DFT results

r²SCANh run on ordered In0.8Al0.2Sb in No. 160 finished: mean atomic volume = 33.7 A^3/atom
HSE06 run on Sn2PtS6 in C2/m finished: calculated smallest valence-to-conduction band gap at the same k-point = 2.114 eV
r²SCAN run on TaNb5 in No. 65 finished: DOS within ~0.2 eV of E_F = 1.405 states/eV per atom, unscreened plasma energy averaged over polarisation directions = 8.243 eV, (ρλ)_avg over directions = 4.500 10⁻¹⁶ Ω m²
vdW-DF3-opt1 run on In2Se in P-3m1 finished: DOS within ~0.2 eV of E_F = 0.300 states/eV per atom, mean magnitude of the group velocity on the Fermi surface = 8.545 10⁵ m/s
HSE06 run on Ba2SrPbSe4 in P2/m, +0.75% biaxial strain in the (001) plane finished: calculated smallest valence-to-conduction band gap at the same k-point = 2.936 eV
LDA run on ordered FeSi0.5Ge0.5 in No. 123 (remark: without LO-TO splitting) finished: ω_max(Γ) = 354 cm⁻¹
SCAN run on SnSi3CGe3 in No. 25 finished: m_h* (harmonic average over directions) = 0.131 m₀
r²SCAN+SOC run on PtRhCuAl3 in No. 139 finished: mean atomic volume = 13.5 A^3/atom
PBEsol run on MgCd2Zn3Se6 in No. 156 finished: electron band mass = 0.09 m₀
rVV10 run on SbP3S2Se4 in No. 8 finished: D_calc = 4.090 g/cm^3, average nearest-neighbor distance = 2.364 Å, lattice parameter a = 13.93 Å, b-axis lattice constant = 3.707 Å, c lattice constant = 9.409 Å, conventional unit cell angle β = 96.38 degrees
PBEsol run on ScNb2Ru3 in No. 123, on the lattice of YNb2Ru3 finished: ρλ along the c-axis = 9.352 10⁻¹⁶ Ω m²
HSE06 run on InAl2PAs2 in I-4m2 finished: calculated smallest valence-to-conduction band gap at the same k-point = 2.062 eV
r²SCAN+D3(BJ) run on Mo3S4SeTe in Cm finished: lattice parameter a = 13.06 Å, b-axis lattice constant = 3.252 Å, c lattice constant = 9.974 Å, D_calc = 5.839 g/cm^3, average nearest-neighbor distance = 2.444 Å, conventional unit cell angle β = 123.3 degrees
PBEsol run on K2ScH5 in No. 123 finished: Θ_D (elastic) = 314.6 K
PET-OMat-S (machine-learned potential) run on ScZrAu6 in No. 123 (remark: without LO-TO splitting) finished: ω_max(Γ) = 158 cm⁻¹
HSE06+D3(BJ) run on 3R-tantalum diselenide, +4.5% shear strain between [1-100] and [11-20] (remark: without LO-TO splitting) finished: ω_max(Γ) = 269 cm⁻¹
HSE06 run on Sr6Se3TeS2 in No. 12 finished: frequency of the lowest Γ-point optical mode (negative values denote imaginary frequencies) = 60.25 cm⁻¹
PBEsol run on ordered Cs1.5K0.5S in No. 115 finished: polarization-averaged long-wavelength refractive index = 1.885, double refraction (n_e − n_o) = 0.001
PBEsol run on YSc2InN4 in No. 123 (remark: doubtful: two programs disagree under PBEsol) finished: frequency of the lowest Γ-point optical mode (negative values denote imaginary frequencies) = -93.79 cm⁻¹
PBEsol run on Na2HfF6 in P-62m finished: Voigt–Reuss–Hill shear modulus = 29.66 GPa, Hill-averaged Young's modulus = 77.16 GPa, elastic stiffness coefficient c11 = 102.0 GPa, elastic stiffness coefficient c12 = 50.65 GPa, elastic stiffness coefficient c13 = 30.41 GPa
HSE06 run on Fr2MoOI5 in No. 107, -4.5% uniaxial strain along [110] (remark: not the ground state) finished: average transverse strain = 1.749 %
HSE06 run on Sc2Ni2Si in No. 71, -0.75% biaxial strain in the (001) plane (remark: without LO-TO splitting) finished: ω_max(Γ) = 384 cm⁻¹
PET-OMAD-S (machine-learned potential) run on Sr3NF3 in No. 221 finished: mean atomic volume = 19.0 A^3/atom
MS-PBEl run on PdNiSi2 in No. 123 finished: DOS within ~0.2 eV of E_F = 0.340 states/eV per atom, mean magnitude of the group velocity on the Fermi surface = 6.659 10⁵ m/s
optB88-vdW run on Ba2SrSiCl2 in No. 71 finished: mean atomic volume = 34.9 A^3/atom
rSCAN run on Hf2PdPt5 in No. 139 (remark: doubtful: it includes the strain energy of another functional's geometry) finished: E_form = -1.13 eV/atom
HSE06 run on Zr2ZnIn in Pmmm finished: E_form = -0.32 eV/atom
HSE06 run on PbZn3Te4 in No. 160 finished: E_form = -0.50 eV/atom
HSE06 run on Y3GaSe2 in No. 71 finished: DOS within ~0.2 eV of E_F = 0.162 states/eV per atom, Voigt–Reuss–Hill shear modulus = 46.78 GPa, Hill-averaged Young's modulus = 115.4 GPa, ν_VRH = 0.233, polycrystalline longitudinal sound velocity = 4.909 km/s, transverse elastic wave velocity in the polycrystal = 2.896 km/s
LDA run on WAl4 in No. 87 finished: DOS within ~0.2 eV of E_F = 0.508 states/eV per atom
r²SCAN run on Al4N3As in No. 25 finished: mean atomic volume = 12.6 A^3/atom
r²SCAN run on NaLi2Ac3Sb3H3 in R3 finished: mean atomic volume = 22.1 A^3/atom